Relaxed structures from a DFT study of the etch step (*Ge)(*GeH)2Ge(NH2) + HF(g) → (*Ge)(*GeH)GeF(NH2) + *GeH2 (HF breaking the Ge-Ge chain bond) on Ge(110), with one H on each top Ge atom

They can include metastable forms, forms that only their symmetry keeps from distorting, and reference structures, such as a clean host or a free molecule. Many lattices were held, and may come from another functional. Learned potentials proposed many of the starting structures, and made any amorphous part.

A slab (1 F, 60 Ge, 26 H and 1 N atoms), relaxed in r2SCAN+rVV10 with the first 24 atoms held:
88
Lattice="11.9997 0 0 0 11.3135 0 0 0 25" pbc="T T F"
H 2 0.518 6
H 6 0.518 6
H 10 0.518 6
H 0 3.724 6
H 4 3.724 6
H 8 3.724 6
H 2 6.175 6
H 6 6.175 6
H 10 6.175 6
H 0 9.381 6
H 4 9.381 6
H 8 9.381 6
Ge 2 1.414 7.253
Ge 6 1.414 7.253
Ge 10 1.414 7.253
Ge 0 2.828 7.253
Ge 4 2.828 7.253
Ge 8 2.828 7.253
Ge 2 7.071 7.253
Ge 6 7.071 7.253
Ge 10 7.071 7.253
Ge 0 8.485 7.253
Ge 4 8.485 7.253
Ge 8 8.485 7.253
Ge 2.001 0.001 9.238
Ge 6 -0.001 9.238
Ge 9.999 -0.001 9.238
Ge 0.001 4.243 9.24
Ge 4 4.241 9.239
Ge 7.998 4.242 9.238
Ge 2.001 5.657 9.238
Ge 5.999 5.657 9.239
Ge 9.999 5.656 9.237
Ge 0.001 9.9 9.238
Ge 3.999 9.9 9.24
Ge 8 9.899 9.239
Ge 2.002 1.407 11.24
Ge 5.999 1.413 11.237
Ge 9.999 1.409 11.238
Ge 0.001 2.825 11.236
Ge 3.999 2.83 11.24
Ge 8 2.83 11.236
Ge 1.999 7.07 11.236
Ge 5.997 7.071 11.237
Ge 10.004 7.072 11.232
Ge 0.001 8.49 11.238
Ge 3.997 8.491 11.243
Ge 8 8.486 11.239
Ge 1.999 -0.001 13.242
Ge 5.992 0 13.238
Ge 0.001 4.234 13.234
Ge 3.994 4.24 13.238
Ge 7.999 4.258 13.221
Ge 1.995 5.655 13.232
Ge 5.992 5.661 13.237
Ge 10.008 5.656 13.226
Ge 0 9.895 13.241
Ge 7.996 9.9 13.239
Ge 10 11.311 13.238
Ge 3.997 9.892 13.251
Ge 1.993 1.421 15.224
Ge 5.959 1.416 15.226
Ge 10 1.426 15.216
Ge 3.976 2.825 15.222
Ge 7.988 2.795 15.17
Ge 11.998 2.813 15.218
Ge 1.999 7.071 15.216
Ge 5.989 7.079 15.224
Ge 10.006 7.071 15.209
Ge 0.002 8.462 15.217
Ge 3.989 8.468 15.235
Ge 8.002 8.452 15.205
H 8.04 3.741 16.42
H 1.986 0.518 16.48
H 9.988 0.524 16.476
H 3.971 3.73 16.468
H 11.991 3.719 16.474
H 1.99 6.16 16.468
H 6.006 6.163 16.474
H 9.998 6.163 16.464
H 3.978 9.369 16.488
H 8.032 9.354 16.471
H 11.993 9.364 16.476
N 5.822 0.279 16.686
H 6.554 10.887 16.697
H 5.876 0.8 17.557
H 6.944 3.339 17.593
F 6.309 3.004 18.194

A slab (1 F, 60 Ge, 26 H and 1 N atoms), relaxed in r2SCAN+rVV10 with the first 24 atoms held:
88
Lattice="11.9997 0 0 0 11.3135 0 0 0 25" pbc="T T F"
H 2 0.518 6
H 6 0.518 6
H 10 0.518 6
H 0 3.724 6
H 4 3.724 6
H 8 3.724 6
H 2 6.175 6
H 6 6.175 6
H 10 6.175 6
H 0 9.381 6
H 4 9.381 6
H 8 9.381 6
Ge 2 1.414 7.253
Ge 6 1.414 7.253
Ge 10 1.414 7.253
Ge 0 2.828 7.253
Ge 4 2.828 7.253
Ge 8 2.828 7.253
Ge 2 7.071 7.253
Ge 6 7.071 7.253
Ge 10 7.071 7.253
Ge 0 8.485 7.253
Ge 4 8.485 7.253
Ge 8 8.485 7.253
Ge 2.013 0.007 9.231
Ge 4.006 4.232 9.248
Ge 7.991 4.234 9.236
Ge 11.995 4.237 9.234
Ge 1.999 5.644 9.23
Ge 5.998 5.658 9.237
Ge 9.995 5.655 9.234
Ge 0.017 9.917 9.223
Ge 4.006 9.905 9.242
Ge 7.99 9.904 9.239
Ge 9.997 11.302 9.229
Ge 6.003 0.017 9.278
Ge 2.001 1.394 11.243
Ge 9.988 1.39 11.228
Ge 8.004 2.827 11.238
Ge 11.988 2.799 11.211
Ge 2 7.051 11.224
Ge 5.987 7.082 11.225
Ge 10.027 7.145 11.173
Ge 0.029 8.521 11.217
Ge 3.982 8.483 11.232
Ge 7.988 8.503 11.241
Ge 5.996 1.395 11.341
Ge 4.003 2.81 11.251
Ge 8.114 4.396 13.101
Ge 4.05 4.212 13.246
Ge 11.991 4.235 13.172
Ge 2.011 5.59 13.189
Ge 6.032 5.661 13.205
Ge 10.088 5.77 13.151
Ge 11.981 9.898 13.245
Ge 9.968 11.308 13.243
Ge 3.95 9.819 13.281
Ge 7.982 9.871 13.278
Ge 1.986 11.3 13.251
Ge 5.948 11.236 13.36
H 6.766 2.451 14.741
Ge 8.143 3.057 15.078
Ge 1.927 1.476 15.188
Ge 9.949 1.463 15.188
Ge 11.937 2.848 15.165
Ge 1.939 6.962 15.172
Ge 5.993 7.03 15.211
Ge 10.003 7.084 15.202
Ge 3.933 8.315 15.221
Ge 0.01 8.447 15.208
Ge 7.982 8.434 15.245
Ge 3.958 2.832 15.273
Ge 5.553 0.975 15.592
H 11.958 3.758 16.418
H 7.982 3.853 16.377
H 1.887 6.052 16.424
H 6.017 6.092 16.444
H 10.032 6.105 16.402
H 1.853 0.585 16.46
H 9.901 0.639 16.491
F 7.07 0.986 16.549
H 3.892 3.743 16.517
H 3.856 9.104 16.533
H 0.073 9.342 16.471
H 7.984 9.346 16.496
N 4.753 11.205 16.847
H 3.785 0.09 17.066
H 5.309 11.171 17.694

A slab (1 F, 60 Ge, 26 H and 1 N atoms), relaxed in r2SCAN+rVV10 with the first 24 atoms held:
88
Lattice="11.9997 0 0 0 11.3135 0 0 0 25" pbc="T T F"
H 2 0.518 6
H 6 0.518 6
H 10 0.518 6
H 0 3.724 6
H 4 3.724 6
H 8 3.724 6
H 2 6.175 6
H 6 6.175 6
H 10 6.175 6
H 0 9.381 6
H 4 9.381 6
H 8 9.381 6
Ge 2 1.414 7.253
Ge 6 1.414 7.253
Ge 10 1.414 7.253
Ge 0 2.828 7.253
Ge 4 2.828 7.253
Ge 8 2.828 7.253
Ge 2 7.071 7.253
Ge 6 7.071 7.253
Ge 10 7.071 7.253
Ge 0 8.485 7.253
Ge 4 8.485 7.253
Ge 8 8.485 7.253
Ge 2 0 9.238
Ge 9.999 0 9.238
Ge 3.998 4.244 9.239
Ge 7.998 4.242 9.239
Ge 11.998 4.243 9.238
Ge 1.998 5.658 9.238
Ge 5.998 5.657 9.239
Ge 9.998 5.657 9.238
Ge 0 9.9 9.24
Ge 3.998 9.898 9.24
Ge 8.001 9.899 9.24
Ge 6 11.31 9.234
Ge 2.002 1.41 11.237
Ge 6 1.411 11.229
Ge 10.001 1.411 11.237
Ge 0.001 2.828 11.237
Ge 4 2.83 11.236
Ge 8 2.828 11.236
Ge 1.998 7.07 11.237
Ge 6 7.069 11.238
Ge 10.003 7.069 11.236
Ge -0.001 8.49 11.242
Ge 3.999 8.487 11.242
Ge 8.001 8.487 11.24
Ge 2.001 0.005 13.241
Ge 6.001 0.001 13.232
Ge 10 0.004 13.24
Ge 0.004 4.235 13.239
Ge 4.001 4.239 13.236
Ge 8.003 4.24 13.234
Ge 2 5.654 13.233
Ge 6.002 5.655 13.235
Ge 10.005 5.652 13.23
Ge 0 9.901 13.244
Ge 4 9.9 13.243
Ge 8.002 9.898 13.242
Ge 2.004 1.433 15.22
Ge 9.997 1.433 15.22
Ge 6.002 1.469 15.191
Ge 0.001 2.815 15.227
Ge 3.992 2.837 15.23
Ge 8.011 2.837 15.227
Ge 1.994 7.07 15.218
Ge 6.003 7.069 15.225
Ge 10.008 7.067 15.215
Ge 0 8.466 15.219
Ge 3.998 8.452 15.212
Ge 8.007 8.452 15.21
H 2.009 0.52 16.473
H 9.99 0.52 16.473
H 0.001 3.725 16.48
H 3.998 3.737 16.475
H 8.003 3.735 16.475
H 1.999 6.164 16.473
H 6.004 6.162 16.479
H 10.005 6.162 16.471
H 3.981 9.35 16.48
H 8.026 9.349 16.479
H 11.998 9.366 16.479
N 6.006 0.481 16.812
H 5.202 11.173 16.876
H 6.836 11.211 16.895
H 5.956 1.686 17.862
F 5.922 2.538 18.34

A slab (1 F, 60 Ge, 26 H and 1 N atoms), relaxed in r2SCAN+rVV10 with the first 24 atoms held:
88
Lattice="11.9997 0 0 0 11.3135 0 0 0 25" pbc="T T F"
H 2 0.518 6
H 6 0.518 6
H 10 0.518 6
H 0 3.724 6
H 4 3.724 6
H 8 3.724 6
H 2 6.175 6
H 6 6.175 6
H 10 6.175 6
H 0 9.381 6
H 4 9.381 6
H 8 9.381 6
Ge 2 1.414 7.253
Ge 6 1.414 7.253
Ge 10 1.414 7.253
Ge 0 2.828 7.253
Ge 4 2.828 7.253
Ge 8 2.828 7.253
Ge 2 7.071 7.253
Ge 6 7.071 7.253
Ge 10 7.071 7.253
Ge 0 8.485 7.253
Ge 4 8.485 7.253
Ge 8 8.485 7.253
Ge 2 0 9.238
Ge 5.999 -0.001 9.238
Ge 9.999 0 9.238
Ge -0.001 4.242 9.239
Ge 3.999 4.243 9.239
Ge 7.998 4.243 9.238
Ge 1.999 5.657 9.238
Ge 5.999 5.658 9.239
Ge 9.999 5.656 9.238
Ge 0 9.901 9.239
Ge 3.999 9.899 9.239
Ge 8 9.899 9.241
Ge 2.001 1.408 11.238
Ge 5.996 1.41 11.238
Ge 10 1.406 11.24
Ge 0 2.825 11.236
Ge 3.998 2.831 11.237
Ge 7.998 2.824 11.232
Ge 1.996 7.073 11.234
Ge 6 7.074 11.235
Ge 10 7.072 11.233
Ge 3.997 8.489 11.24
Ge 8 8.492 11.245
Ge 11.998 8.492 11.239
Ge 2.001 0.004 13.243
Ge 0.002 4.234 13.234
Ge 3.998 4.244 13.232
Ge 8 4.253 13.217
Ge 1.997 5.655 13.226
Ge 5.996 5.661 13.232
Ge 10.008 5.655 13.226
Ge 0.003 9.897 13.243
Ge 4.001 9.9 13.242
Ge 6.006 11.312 13.24
Ge 10 11.31 13.242
Ge 8.002 9.891 13.256
Ge 2.012 1.437 15.218
Ge 6.003 1.418 15.227
Ge 10.014 1.422 15.224
Ge 0.008 2.816 15.221
Ge 4.007 2.829 15.214
Ge 8.012 2.802 15.174
Ge 1.994 7.068 15.213
Ge 6.01 7.079 15.218
Ge 10.002 7.067 15.211
Ge -0.001 8.459 15.215
Ge 3.996 8.45 15.208
Ge 8.011 8.464 15.238
H 8.042 3.748 16.422
H 2.009 0.527 16.472
H 9.994 0.525 16.485
H 0.003 3.726 16.474
H 3.987 3.736 16.46
H 1.998 6.159 16.467
H 5.994 6.161 16.467
H 10.017 6.151 16.461
H 3.973 9.349 16.476
H 0 9.359 16.476
H 8.022 9.359 16.495
N 6.174 0.294 16.697
H 5.443 10.902 16.728
H 6.131 0.828 17.561
H 6.993 3.334 17.646
F 6.387 2.979 18.263

A slab (1 F, 60 Ge, 26 H and 1 N atoms), relaxed in r2SCAN+rVV10 with the first 24 atoms held:
88
Lattice="11.9997 0 0 0 11.3135 0 0 0 25" pbc="T T F"
H 2 0.518 6
H 6 0.518 6
H 10 0.518 6
H 0 3.724 6
H 4 3.724 6
H 8 3.724 6
H 2 6.175 6
H 6 6.175 6
H 10 6.175 6
H 0 9.381 6
H 4 9.381 6
H 8 9.381 6
Ge 2 1.414 7.253
Ge 6 1.414 7.253
Ge 10 1.414 7.253
Ge 0 2.828 7.253
Ge 4 2.828 7.253
Ge 8 2.828 7.253
Ge 2 7.071 7.253
Ge 6 7.071 7.253
Ge 10 7.071 7.253
Ge 0 8.485 7.253
Ge 4 8.485 7.253
Ge 8 8.485 7.253
Ge 2.001 0.001 9.238
Ge -0.001 4.242 9.239
Ge 3.999 4.242 9.239
Ge 7.998 4.244 9.237
Ge 1.999 5.657 9.238
Ge 5.998 5.658 9.24
Ge 9.999 5.657 9.237
Ge 0.002 9.9 9.239
Ge 4 9.899 9.24
Ge 8.001 9.899 9.24
Ge 6.001 11.312 9.237
Ge 10.001 11.312 9.237
Ge 2.003 1.408 11.24
Ge 6.001 1.411 11.234
Ge 10.002 1.409 11.235
Ge 0.002 2.826 11.236
Ge 4 2.829 11.236
Ge 8.001 2.828 11.231
Ge 2 7.071 11.234
Ge 5.997 7.075 11.235
Ge 10.005 7.075 11.231
Ge 0.003 8.493 11.24
Ge 3.997 8.492 11.243
Ge 8.001 8.487 11.24
Ge 2.004 0.003 13.245
Ge 10.002 0.003 13.24
Ge 0.002 4.235 13.233
Ge 3.999 4.242 13.231
Ge 8.002 4.261 13.213
Ge 1.997 5.654 13.227
Ge 5.994 5.664 13.234
Ge 10.01 5.659 13.223
Ge 0.004 9.9 13.245
Ge 8.001 9.901 13.24
Ge 5.996 11.311 13.233
Ge 3.998 9.891 13.254
Ge 2.003 1.43 15.225
Ge 5.972 1.417 15.215
Ge 10.002 1.438 15.216
Ge 0.005 2.818 15.22
Ge 3.992 2.828 15.213
Ge 7.99 2.809 15.167
Ge 2.001 7.067 15.213
Ge 5.992 7.081 15.222
Ge 10.008 7.072 15.208
Ge 0.006 8.462 15.217
Ge 3.99 8.466 15.239
Ge 8.005 8.452 15.206
H 8.026 3.746 16.421
H 1.999 0.525 16.48
H 9.979 0.535 16.475
H 3.995 3.738 16.456
H 11.996 3.73 16.473
H 1.986 6.153 16.463
H 6.009 6.163 16.472
H 10.004 6.161 16.462
H 0.002 9.361 16.478
H 3.975 9.362 16.495
H 8.034 9.35 16.474
N 5.843 0.287 16.683
H 6.604 10.928 16.721
H 5.861 0.826 17.546
H 6.91 3.327 17.635
F 6.291 2.988 18.247

A slab (1 F, 60 Ge, 26 H and 1 N atoms), relaxed in r2SCAN+rVV10 with the first 24 atoms held:
88
Lattice="11.9997 0 0 0 11.3135 0 0 0 25" pbc="T T F"
H 2 0.518 6
H 6 0.518 6
H 10 0.518 6
H 0 3.724 6
H 4 3.724 6
H 8 3.724 6
H 2 6.175 6
H 6 6.175 6
H 10 6.175 6
H 0 9.381 6
H 4 9.381 6
H 8 9.381 6
Ge 2 1.414 7.253
Ge 6 1.414 7.253
Ge 10 1.414 7.253
Ge 0 2.828 7.253
Ge 4 2.828 7.253
Ge 8 2.828 7.253
Ge 2 7.071 7.253
Ge 6 7.071 7.253
Ge 10 7.071 7.253
Ge 0 8.485 7.253
Ge 4 8.485 7.253
Ge 8 8.485 7.253
Ge 2.002 -0.001 9.241
Ge 5.996 0.004 9.249
Ge 9.996 0.004 9.234
Ge 0.008 4.234 9.234
Ge 7.996 4.248 9.24
Ge 10.012 5.645 9.226
Ge 2.001 5.657 9.24
Ge 5.993 5.657 9.236
Ge 4 9.902 9.238
Ge 8 9.902 9.235
Ge 11.994 9.907 9.234
Ge 4.003 4.232 9.256
Ge 2.005 1.402 11.248
Ge 9.995 1.417 11.229
Ge 0.009 2.818 11.228
Ge 7.996 2.829 11.237
Ge 10.015 7.049 11.22
Ge 1.981 7.102 11.215
Ge 5.99 7.08 11.223
Ge 8.021 8.448 11.199
Ge 3.99 8.503 11.242
Ge 11.99 8.519 11.243
Ge 6.01 1.404 11.268
Ge 3.998 2.823 11.272
Ge 9.989 0.012 13.227
Ge 0 4.235 13.211
Ge 7.948 4.237 13.236
Ge 3.959 4.289 13.237
Ge 9.993 5.61 13.2
Ge 1.966 5.709 13.208
Ge 5.969 5.673 13.216
Ge 8.06 9.813 13.206
Ge 0.017 9.955 13.242
Ge 6.065 11.207 13.211
Ge 2.039 0.054 13.291
Ge 4.006 9.897 13.259
Ge 9.943 1.476 15.181
Ge 11.95 2.825 15.193
Ge 10.049 7.01 15.169
Ge 1.969 7.135 15.202
Ge 5.989 7.065 15.21
Ge 8.048 8.362 15.18
Ge 4.001 8.472 15.234
Ge 11.972 8.503 15.188
Ge 1.986 1.502 15.275
Ge 7.913 2.854 15.252
Ge 6.379 0.948 15.402
Ge 3.579 3.327 15.44
F 4.685 0.785 15.945
H 4.877 3.176 16.236
H 2.799 4.437 16.161
H 9.992 0.565 16.44
H 11.902 3.755 16.432
H 5.986 6.136 16.45
H 10.086 6.117 16.434
H 1.964 0.613 16.537
H 7.94 3.723 16.521
H 1.897 6.28 16.486
H 8.151 9.193 16.476
H 4.013 9.374 16.491
H 11.917 9.372 16.469
N 7.025 0.141 16.906
H 8.024 11.299 16.955
H 6.529 10.608 17.162

A slab (1 F, 60 Ge, 26 H and 1 N atoms), relaxed in r2SCAN+rVV10 with the first 24 atoms held:
88
Lattice="11.9997 0 0 0 11.3135 0 0 0 25" pbc="T T F"
H 2 0.518 6
H 6 0.518 6
H 10 0.518 6
H 0 3.724 6
H 4 3.724 6
H 8 3.724 6
H 2 6.175 6
H 6 6.175 6
H 10 6.175 6
H 0 9.381 6
H 4 9.381 6
H 8 9.381 6
Ge 2 1.414 7.253
Ge 6 1.414 7.253
Ge 10 1.414 7.253
Ge 0 2.828 7.253
Ge 4 2.828 7.253
Ge 8 2.828 7.253
Ge 2 7.071 7.253
Ge 6 7.071 7.253
Ge 10 7.071 7.253
Ge 0 8.485 7.253
Ge 4 8.485 7.253
Ge 8 8.485 7.253
Ge 5.998 0.003 9.248
Ge 9.995 0.005 9.234
Ge 0.007 4.234 9.234
Ge 7.997 4.248 9.239
Ge 10.011 5.647 9.227
Ge 2.001 5.657 9.239
Ge 5.994 5.658 9.237
Ge 4.001 9.901 9.238
Ge 8.001 9.901 9.238
Ge 11.994 9.911 9.231
Ge 2.003 11.312 9.24
Ge 4.003 4.233 9.255
Ge 2.007 1.4 11.246
Ge 9.996 1.413 11.231
Ge 0.01 2.814 11.224
Ge 7.997 2.826 11.234
Ge 1.98 7.107 11.211
Ge 5.991 7.083 11.222
Ge 10.017 7.054 11.218
Ge 3.991 8.505 11.243
Ge 8.02 8.452 11.206
Ge 11.991 8.524 11.238
Ge 6.011 1.402 11.267
Ge 3.999 2.82 11.268
Ge 9.986 0.003 13.228
Ge 0.005 4.233 13.203
Ge 3.962 4.297 13.225
Ge 7.956 4.25 13.217
Ge 10.004 5.612 13.192
Ge 1.967 5.712 13.203
Ge 5.971 5.679 13.215
Ge 8.061 9.8 13.228
Ge 0.017 9.954 13.241
Ge 6.067 11.201 13.206
Ge 2.039 0.052 13.29
Ge 4.006 9.896 13.262
Ge 9.941 1.472 15.176
Ge 11.947 2.826 15.185
Ge 7.918 2.863 15.224
Ge 10.052 7.002 15.165
Ge 1.973 7.136 15.198
Ge 6.001 7.065 15.215
Ge 8.059 8.358 15.212
Ge 4.008 8.468 15.235
Ge 11.973 8.497 15.184
Ge 1.985 1.504 15.271
Ge 6.362 0.968 15.375
Ge 3.578 3.332 15.423
F 4.679 0.783 15.966
H 4.875 3.179 16.224
H 2.801 4.439 16.154
H 9.984 0.58 16.447
H 11.902 3.756 16.425
H 5.977 6.125 16.447
H 10.11 6.1 16.423
H 1.963 0.62 16.537
H 7.938 3.717 16.507
H 1.897 6.277 16.48
H 8.16 9.19 16.497
H 4.01 9.37 16.493
H 11.919 9.366 16.465
N 7.07 11.287 16.731
H 7.882 0.328 17.216
H 6.369 10.942 17.374

A slab (1 F, 60 Ge, 26 H and 1 N atoms), relaxed in r2SCAN+rVV10 with the first 24 atoms held:
88
Lattice="11.9997 0 0 0 11.3135 0 0 0 25" pbc="T T F"
H 2 0.518 6
H 6 0.518 6
H 10 0.518 6
H 0 3.724 6
H 4 3.724 6
H 8 3.724 6
H 2 6.175 6
H 6 6.175 6
H 10 6.175 6
H 0 9.381 6
H 4 9.381 6
H 8 9.381 6
Ge 2 1.414 7.253
Ge 6 1.414 7.253
Ge 10 1.414 7.253
Ge 0 2.828 7.253
Ge 4 2.828 7.253
Ge 8 2.828 7.253
Ge 2 7.071 7.253
Ge 6 7.071 7.253
Ge 10 7.071 7.253
Ge 0 8.485 7.253
Ge 4 8.485 7.253
Ge 8 8.485 7.253
Ge 2.006 0.002 9.232
Ge 6.005 0.005 9.249
Ge 10 0 9.241
Ge 4.001 4.246 9.24
Ge 11.992 4.233 9.235
Ge 1.987 5.645 9.227
Ge 6.006 5.655 9.236
Ge 9.999 5.656 9.239
Ge 0.007 9.908 9.233
Ge 4.004 9.901 9.235
Ge 8.002 9.902 9.238
Ge 7.997 4.231 9.256
Ge 2.003 1.412 11.228
Ge 9.995 1.398 11.249
Ge 4.002 2.825 11.235
Ge 11.99 2.816 11.228
Ge 1.985 7.05 11.221
Ge 6.011 7.076 11.223
Ge 10.019 7.102 11.214
Ge 3.982 8.446 11.2
Ge 0.01 8.518 11.24
Ge 8.009 8.501 11.241
Ge 5.989 1.4 11.27
Ge 8.002 2.817 11.269
Ge 2.013 0.006 13.226
Ge 4.048 4.24 13.226
Ge 11.997 4.234 13.211
Ge 8.043 4.286 13.23
Ge 2.003 5.612 13.201
Ge 6.033 5.668 13.214
Ge 10.033 5.709 13.206
Ge 3.941 9.806 13.211
Ge 11.986 9.95 13.241
Ge 5.934 11.204 13.216
Ge 9.961 0.044 13.289
Ge 7.991 9.892 13.26
Ge 2.062 1.477 15.175
Ge 0.05 2.82 15.19
Ge 4.089 2.858 15.238
Ge 1.953 7.008 15.177
Ge 6.013 7.056 15.212
Ge 10.031 7.135 15.201
Ge 3.957 8.355 15.187
Ge 0.03 8.501 15.189
Ge 7.998 8.469 15.236
Ge 10.014 1.495 15.27
Ge 5.621 0.953 15.401
Ge 8.431 3.329 15.431
F 7.313 0.797 15.954
H 9.228 4.434 16.143
H 7.141 3.191 16.242
H 2.012 0.572 16.438
H 0.096 3.747 16.43
H 1.913 6.113 16.44
H 10.034 0.608 16.533
H 4.06 3.726 16.509
H 6.017 6.128 16.453
H 10.105 6.277 16.485
H 3.86 9.184 16.485
H 0.083 9.372 16.469
H 7.985 9.371 16.494
N 4.971 0.147 16.905
H 3.974 11.295 16.945
H 5.473 10.621 17.17
